Computed values

| crystal | case | method | remark | result |
|---|---|---|---|---|
| elementary step H2O(ads) + O(ads) → 2 OH(ads) on Ir(111) precovered with 9.7 O atoms/nm² | slab area 1.03 × 10⁻¹⁴ cm² per cell | harmonic transition-state theory on rev-vdW-DF2 | this method missed its lab check on clean surfaces' barriers; the layer rearranges into a higher form than its reference, and a lower one may exist; the search may have missed a lower arrangement of the layer | log10 of the forward reaction rate per site in s⁻¹ at unit coverages and 200 °C 11.6; log10 of the forward reaction rate per site in s⁻¹ at unit coverages and 300 °C 11.7; log10 of the forward reaction rate per site in s⁻¹ at unit coverages and 400 °C 11.8; 300 °C reverse rate constant per site at unit coverages, log10(k/s⁻¹) 11.5 |
| H2O* → OH* + H* on EtCp-precovered Rh(211) (1.7 EtCp/nm²) | slab area 1.78 × 10⁻¹⁴ cm² per cell | harmonic transition-state theory on RPBE//rev-vdW-DF2 | - | log10 k_fwd (s⁻¹) at 200 °C 4.8; log10 k_fwd (s⁻¹) at 300 °C 6.1; log10 k_fwd (s⁻¹) at 400 °C 7.1; 300 °C reverse rate constant per site at unit coverages, log10(k/s⁻¹) 2.8 |